DFT results

| Formula | Symmetry | System | Functional | Remark | Formation energy [eV] |
|---|---|---|---|---|---|
| Ta7WC4 | Pm | neutral C interstitial, 24-atom cell, from the pure elements | DFT-PBEsol | - | -0.3 |
| LaYNiCu | Amm2 | neutral Y vacancy, 24-atom cell, from the pure elements | DFT (r2SCAN) | - | 2.4 |
| Mg2Pt4AlSi3 | P-4m2 | neutral Pt-on-Si antisite (8-fold site), 40-atom cell, from the pure elements | PET-OMat-S (machine-learned potential) | - | -1.0 |
| SrAg8Ga4 | C2/m | neutral Ag vacancy (10-fold site), 26-atom cell, from the pure elements | hybrid DFT (HSE06) | doubtful: it includes the strain energy of another functional's geometry | 0.6 |